a-InGaZnO4 (low density, 5.24 g/cc), O atom (bonded to 2 Ga and 1 Zn at 1.87 to 1.97 Å), sample 1, generated by quenching, no defect introduced
functional: HSE06 on r2SCAN geometries
remark: such values missed their lab check; a learned potential made the glass
¹⁷O quadrupole coupling constant (C_Q): 4.08 MHz

alpha-quartz O2Si (P3221), P-vacancy pair (P_{Si}–Va_{Si}), charge 0, spin 1/2, about C1 symmetry, nucleus: Si with 4 O at 1.60 to 1.61 Å, 4.16 Å from the atom with the most spin
functional: DD-PBE0 on HSE06 geometries
net spin within the atom's Voronoi cell: 0.000 electrons

gaseous RuI(CO)3, name: tricarbonyliodoruthenium
functional: r2SCAN-D4//ωB97X-D3(BJ)
remark: not checked against measurements
vertical ionization energy: 8.46 eV
IE_ad: 7.75 eV
adiabatic electron affinity EA_ad: 3.02 eV

Si(111) with one H on each top Si atom, etch step (*Si)3SiH + HF(g) → (*Si)2SiHF + *SiH (HF breaking the Si-Si back bond), 1.15 nm² supercell
functional: transition-state theory on rev-vdW-DF2//r2SCAN+rVV10
remark: r2SCAN+rVV10 missed its lab check on barriers
log10 of the reaction rate per free site (s⁻¹) from the gas at 1 Torr and 25 °C: -22.9
log10 of the reaction rate per free site (s⁻¹) from the gas at 1 Torr and 250 °C: -11.7
log10 of the reaction rate per free site (s⁻¹) from the gas at 1 Torr and 600 °C: -5.6
log10 of the rate coefficient in s⁻¹ for crossing the activation barrier from the adsorbed state, 25 °C: -15.9

amorphous indium-zinc oxide (1:5 In:Zn), O atom (neighbours Zn at 1.97 Å (which has 4 O), Zn at 2.05 Å (4 O), Zn at 2.07 Å (4 O), In at 2.18 Å (3 O); 2.74 Å from the defect) at an O vacancy holding one H (charge 0; as H on metal; the missing O was bonded to 1 In and 2 Zn; nearest metals In at 1.7 Å, Zn at 2.2 Å, Zn at 2.5 Å, Zn at 2.6 Å and Zn at 3.1 Å)
functional: HSE06 on r2SCAN geometries
remark: not checked against measurements; a learned potential made the glass; this form is never the stable one in HSE06
isotropic ¹⁷O hyperfine constant a_iso: -33.5 MHz
principal ¹⁷O HFCC (smallest in magnitude): -18.7 MHz
intermediate-magnitude ¹⁷O A-tensor principal component: -19.0 MHz
¹⁷O HFC tensor principal value of greatest magnitude: -62.8 MHz

bare Ru(0001) surface, inhibitor layer of 1-octanethiol (bound by OctSH → C8H17S* + ½ H2), surface cell area 1.57 nm²
functional: r2SCAN+rVV10
remark: this method missed its lab check on layers' densities and losses
reaction energy per molecule for raising the grafting density from 0 to 0.6 nm⁻²: -3.48 eV
reaction energy per molecule for raising the grafting density from 0.6 to 1.3 nm⁻²: -3.42 eV
reaction energy per molecule for raising the grafting density from 1.3 to 1.9 nm⁻²: -3.05 eV
reaction energy per molecule for raising the grafting density from 1.9 to 2.5 nm⁻²: -2.06 eV
reaction energy per molecule for raising the grafting density from 2.5 to 3.2 nm⁻²: -2.77 eV
reaction energy per molecule for raising the grafting density from 3.2 to 3.8 nm⁻²: -2.74 eV

F in place of O in the a-SiO2 stack between Ru(0001) electrodes, with an added 1.1 O/nm², 2.4 Å from the outermost electrode layer at interface 1, site with 1 Ru + 1 Si nearest neighbours, areal density 10.5×10¹³ cm⁻²
functional: r²SCAN
remark: one site in one model; only its sign was checked against measurements
shift of the metal/oxide barrier for electrons (positive toward higher effective work function): -0.45 eV

h-BN, Pt substitutional on B
functional: r2SCAN+rVV10
nearest-neighbor Pt-N distance (charge state -2): 2.14 Å
off-centre displacement of the Pt atom at charge -2: 1.42 Å
nearest-neighbor Pt-N distance (charge state -3): 2.04 Å
off-centre displacement of the Pt atom at charge -3: 1.07 Å

an O vacancy near the interface of amorphous Al2O3 on amorphous In3GaZn2O8, 2.8 Å into the amorphous In3GaZn2O8 from interface 2, at a site bonded to 1 Ga + 1 In + 1 Zn
functional: HSE
remark: one site in one model
total spin magnetisation in charge state 0: 0.00 Bohr magnetons
shortest Zn-In distance across the vacancy in charge state 0: 2.60 Å

the gas-phase dissociative electron attachment e⁻ + InMe2(NH3) → InMe2⁻ + NH3
functional: PBE0-D3(BJ)//ωB97X-D3(BJ)
remark: not checked against measurements
0 K thermochemical limit for the reaction: -0.66 eV

gas-phase reaction RhF3 + SiH4 → RhHF2 + SiH3F
functional: ωB97M-V//PBE0-D3(BJ)
remark: not checked against measurements; unsure, as CCSD(T) disagrees
reaction enthalpy change, ΔH_rxn (298 K): -204.4 kJ mol⁻¹
ΔrG (298 K, 1 bar): -207 kJ mol⁻¹
ΔrG (500 K, 1 bar): -209 kJ mol⁻¹
ΔrG (700 K, 1 bar): -211 kJ mol⁻¹

electron-impact ion-pair formation from gas-phase As(SH) giving As⁺ + SH⁻
functional: CCSD(T)//ωB97X-D3(BJ)
remark: not checked against measurements; an atom's spin-orbit lowering may be too small
0 K thermochemical limit for the reaction: 9.89 eV